{"formula": "K2NbO2F3", "sg": "Pnma", "xc": "DFT (r2SCAN)", "incompressibility [GPa]": 37}
{"formula": "rock salt TmS", "xc": "DFT (r2SCAN)", "incompressibility [GPa]": 112}
{"formula": "tetragonal Ga2CoSe4", "sg": "I-4, #82", "xc": "DFT (r2SCAN)", "incompressibility [GPa]": 44}
{"formula": "monoclinic MnNiO2F2", "sg": "P2/c, #13", "xc": "r2SCAN+U", "incompressibility [GPa]": 155}
{"formula": "tetragonal Zn2Ag2La", "sg": "I4/mmm, #139", "xc": "DFT (r2SCAN)", "incompressibility [GPa]": 75}
{"formula": "tetragonal Ni2Sc5Sb", "sg": "I4/mcm, #140", "xc": "DFT (r2SCAN)", "incompressibility [GPa]": 80}
{"formula": "orthorhombic NH6VP2O6", "sg": "Cmc21, #36", "xc": "r2SCAN+U+rVV10", "incompressibility [GPa]": 57}
{"formula": "monoclinic Fe2SrGe2", "sg": "C2/m, #12", "xc": "DFT (r2SCAN)", "incompressibility [GPa]": 68}
{"formula": "C12H10Br2FeN2O6", "sg": "P21/c", "xc": "r2SCAN+rVV10", "incompressibility [GPa]": 26}
{"formula": "tetragonal Pt12NbMg3", "sg": "P4/mmm, #123", "xc": "DFT (r2SCAN)", "incompressibility [GPa]": 219}
{"formula": "CuGa2Se4", "sg": "P-42m", "xc": "DFT (r2SCAN)", "incompressibility [GPa]": 48}
{"formula": "hexagonal AlTi4GeC2", "sg": "P-6m2, #187", "xc": "DFT (r2SCAN)", "incompressibility [GPa]": 156}
{"formula": "La6Ge2Sb3Te", "sg": "C2/m", "xc": "r2SCAN+rVV10", "incompressibility [GPa]": 58}
{"formula": "monoclinic Zn2PtSc8", "sg": "C2/m, #12", "xc": "DFT (r2SCAN)", "incompressibility [GPa]": 73}
{"formula": "SnSb4Se7", "sg": "P-3m1", "xc": "r2SCAN+rVV10", "incompressibility [GPa]": 37}
{"formula": "orthorhombic Ga3Ca3Si2", "sg": "Cmcm, #63", "xc": "DFT (r2SCAN)", "incompressibility [GPa]": 54}